HSE06 on r2SCAN geometries predicts that a Zn atom (bonded to 4 O; 3.61 Å from the defect) at an O vacancy holding one H (charge -1; as H on metal; the missing O was bonded to 2 In and 1 Ga; nearest metals Ga at 1.7 Å, In at 1.9 Å, Ga at 3.3 Å, Zn at 3.6 Å and In at 3.7 Å) in amorphous InGaZnO4 of low density (4.75 g/cm³) (remark: such values missed their lab check; a learned potential made the glass; it may ionize in a larger cell; metals trap two of the electrons, and in HSE06 such forms are almost never as stable as charge +1) has a C_Q (e²qQ/h) of ⁶⁷Zn of 29.8 MHz.